SnPbGe<sub>2</sub>Te<sub>4</sub> in Cm
functional: r2SCAN+rVV10
density: 6.77 g/cm³
energy above competing phases: 34 meV/atom
cohesive energy: 3.28 eV/atom

Be<sub>4</sub>Hf<sub>3</sub>ScGe<sub>4</sub>(11-28) surface in P-3m1
functional: GGA-PBEsol
work function: 4.26 eV

3R-TiLiS<sub>2</sub>(10-17) surface in R-3m
functional: r²SCAN
work function: 3.84 eV

Cu2ZnTiTe4 in P-42m, temperature: 300
functional: Boltzmann equation in PET-MAD, on a structure that the potential relaxed and DFT didn't
mean lattice thermal conductivity at 300 K by the Boltzmann equation in a learned potential: 2.80 W/(m K)
lattice thermal conductivity in its best direction at 300 K by the Boltzmann equation in a learned potential: 3.79 W/(m K)
lattice thermal conductivity in its worst direction at 300 K by the Boltzmann equation in a learned potential: 0.81 W/(m K)
ratio of the best direction's lattice thermal conductivity to the worst's at 300 K by the Boltzmann equation in a learned potential: 4.66
mean lattice thermal conductivity with one isotope of each element at 300 K by the Boltzmann equation in a learned potential: 2.83 W/(m K)
mean width of the phonons, as a share of their frequency, at 300 K by the Boltzmann equation in a learned potential: 2.42 %

W<sub>2</sub>V<sub>2</sub>O<sub>11</sub> in P-1
functional: r2SCAN+U
formation energy: -2.23 eV/atom

WMgO<sub>4</sub> in C2/m
functional: r2SCANh
formation energy: -2.61 eV/atom
experimental value: WMgO4 (P2/c): formation enthalpy = -1517 kJ/mol, or -2.6206 eV/atom (298 K)

Mn<sub>4</sub>Sr<sub>3</sub>BaO<sub>12</sub> in Im-3m
functional: PBEsol+U, on the structure from r2SCAN+U, of the electrons alone, at long wavelengths
refractive index: 3.483
birefringence: 0.000

LiGaO2 in I-42d
functional: r²SCAN
density: 4.21 g/cm³
energy above competing phases: 17 meV/atom
cohesive energy: 4.72 eV/atom
experimental value: LiGaO2 (phase not stated): density = 4187 kg/m³ (single crystal, orthorhombic 2mm)